DFT results

r²SCAN+rVV10 predicts that (V_S + Cl) near the interface of monolayer MoS₂ with an overlying amorphous SiO₂ film (z = 1.5 Å into the MoS₂ monolayer, with z = 0 at interface 1) (remark: one site in one model; shallow levels aren't counted) has an equilibrium charge state at EF = E_VBM of monolayer MoS₂ of 1 e and a ground-state defect charge q with εF at the monolayer MoS₂ conduction-band minimum of 0.00 e.
TASK predicts that Mo substituting for Al near the interface of amorphous Al₂O₃ on single-layer MoS₂ (at a depth of 2.9 Å in amorphous Al₂O₃ from interface 1, 4-fold coordinated by O) (remark: one site in one model; shallow levels aren't counted) has an equilibrium charge state at EF = E_VBM of monolayer MoS₂ of 3 e and a ground-state defect charge q with εF at the monolayer MoS₂ conduction-band minimum of 1 e.